Calculated properties

* Sc6InGa2S3 (C2/m): MACE-MPA-0 (machine-learned potential) volume 20 Å3/atom